dissociation step *BH2N(CH3)2 → *N(CH3)2 + *BH2 on the (111) facet of Mo by harmonic transition-state theory on r2SCAN+rVV10//rev-vdW-DF2 (remark: the same calculation in rev-vdW-DF2 missed its lab check on barriers) -> log10 of the forward rate constant in s⁻¹ (200 °C) 7.6, log10 of the forward rate constant in s⁻¹ (300 °C) 8.7, log10 of the forward rate constant in s⁻¹ (400 °C) 9.4, log10 of the backward rate constant in s⁻¹ (300 °C, per site at unit coverages) 3.5, log10 of the reaction probability per collision from the gas (300 °C) 0.0
reaction Ru(C6H6)(tmm)* + O* → Ru(C6H6)* + CH2C(CH2)CH2O* on Ru(0001), tmm: trimethylenemethane by harmonic transition-state theory on rev-vdW-DF2 (remark: this method missed its lab check on barriers; only an estimate, as no saddle converged) -> log10 of the forward rate constant in s⁻¹ (200 °C, per site at unit coverages) 5.1, log10 of the forward rate constant in s⁻¹ (300 °C, per site at unit coverages) 6.3, log10 of the forward rate constant in s⁻¹ (400 °C, per site at unit coverages) 7.1, log10 of the backward rate constant in s⁻¹ (300 °C, per site at unit coverages) -7.0